| Compound | Symmetry | Functional | Result |
|---|---|---|---|
| cubic AgF6Fr2Rb | #225 | DFT (r2SCAN) | E_above_hull 0.0 meV atom⁻¹; mass per unit volume 5.88 g/cm3; formation energy with SOC -2.323 eV/atom |
| trigonal SrCmIO6 | #163 | DFT (r2SCAN) | atomic volume 16 Å³ per atom |